Computed values

| Crystal | Space group | Case | Theory | Remark | Surface energy γ [J/m2] |
|---|---|---|---|---|---|
| PdRuGe2(100) | P21, monoclinic | film thickness 9.7 Å | DFT (PBE) | doubtful: it includes the strain energy of another functional's geometry | 0.78 |